## bulk polar orthorhombic (Pca21) HfO2
LDA on r2SCAN+rVV10 geometries results
remark: not checked against measurements
energy above the bulk monoclinic (P21/c) polymorph: 48.6 meV per cation